Simulation summary

DFT-PBEsol gives Sr2ZrTiO6 in Pmm2 (lattice fixed to that of Ba2ZrTiO6) a calculated band gap of 2.42 eV.
DFT-r2SCAN gives rocksalt strontium monotelluride in Fm-3m ((001) biaxial strain, ε = +0.8%) a harmonic average of the effective mass of holes over crystal directions of 0.388 m₀, an energy difference ΔE with respect to the unstrained lattice of 1.210 meV atom⁻¹ and a mean in-plane stress σ∥ (positive = tensile) of 0.688 GPa.
WC predicts that Sn2WSiO8 in R3m (at 0.5 GPa) has a calculated band gap of 1.51 eV.
DFT-PBEsol gives HfZrTi2O8 in P-4m2 a unit-cell parameter a of 3.882 Å, a unit-cell edge length c of 10.09 Å, a crystallographic density Dx of 5.390 g/cm^3 and a mean nearest-neighbour distance of 1.979 Å.
vdW-DF-C09 predicts that NiBrI in R3m has a max. atomic spin moment ms of 1.271 μ_B.
revTPSS gives Sc2O3 (scandium(III) oxide) in P4_2/mcm (remark: doubtful: it includes the strain energy of another functional's geometry) a heat of formation of -3.14 eV per atom. Experiment gives Sc2O3 (Ia-3) a formation enthalpy of -1909.9 kJ/mol (298 K).
WC gives a sheet of Fe2STe (remark: doubtful) a workfunction of 4.32 eV.
DFT (LDA) predicts that GaScN2 in Cm has a cell volume per atom of 12.1 A^3/atom.
PET-OMat-S (machine-learned potential) predicts that PtNi3SiGe3 in Pm has a shear modulus (VRH average) of 50.96 GPa and an E_Hill of 136.3 GPa.
DFT-PBEsol gives GaScO3 in P6_3/mmc a calculated band gap of 2.11 eV.
DFT-r2SCAN gives Ru4PtNi3 in P4/mmm (remark: doubtful: it includes the strain energy of another functional's geometry) a heat of formation of 0.16 eV per atom.
SevenNet-0 (machine-learned potential) predicts that Pb2TiZrO6 in P4/mmm has an elastic constant C44 of 65.61 GPa.